DFT results

With r2SCAN+U+rVV10, we obtain for Cs₂SnVCl₆ (space group No. 225) a density of states effective mass for electrons of 4.9 m_e, an effective density of states in the conduction band at 300 K of 2.8e+20 cm⁻³, a gap to the next-higher conduction band in the same spin channel of 0.00 eV, an effective hole mass of 19 m_e, a hole density-of-states effective mass of 20 m_e and an effective density of states in the valence band at 300 K of 2.2e+21 cm⁻³.

With r2SCAN+rVV10, we obtain for Ba₃P (space group No. 166) an enthalpy of formation of -0.75 eV atom⁻¹.

Calculations on Tl₅Te₂Br (space group No. 140) with r2SCAN+rVV10 yield a shear modulus μ of 13.0 GPa, a Young's modulus of elasticity of 33.4 GPa, a Poisson coefficient of 0.28, a density of 8.59 g/cm3, a bulk modulus under hydrostatic loading of 25.4 GPa and a universal elastic anisotropy index of 0.05.

With r2SCAN+rVV10, we obtain for K₆OBr₄ (space group No. 167) an enthalpy of formation of -1.78 eV atom⁻¹.

With DFT (r2SCAN), we obtain for YAl2 (space group P63/mmc) a free-carrier plasma energy without interband screening of 2.88 eV, a lowest principal unscreened plasma frequency of 1.97 eV, a lowest bulk plasmon energy of 14.40 eV, an αs (opaque sample) of 41 %, a visible transmittance T_vis at a film thickness of 10 nm of 15 % and a hyperbolic spectral bandwidth Δ(ħω) of 0.00 eV.

Calculations on Na₃PO₃S (space group No. 161) with DFT (r2SCAN) yield an effective mass of electrons in the (001) plane of 0.45 m_e and an electron effective mass along c of 0.41 m_e.

With DFT (r2SCAN), we obtain for MgZr4Au5 (space group P4/mmm) a free-carrier plasma energy without interband screening of 5.81 eV, a lowest principal unscreened plasma frequency of 4.94 eV, a lowest bulk plasmon energy of 12.42 eV, a −ε′/ε″ (633 nm) of 0.53, an αs (opaque sample) of 35 % and a visible transmittance T_vis at a film thickness of 10 nm of 39 %.

With r2SCAN shifted to the HSE06 gap, we obtain for BaCa₂CuF₈ (space group No. 2) an energy at which direct absorption first reaches 1 per micrometre of 5.56 eV, a calculated absorption onset relative to the band gap of 0.06 eV, an energy at which direct absorption first reaches 10 per micrometre of 7.48 eV, an α at 589 nm (direct transitions only) of 0.00 per μm and a maximum theoretical PV efficiency for a 0.5-micrometer-thick absorber (direct absorption only) of 0.0 %.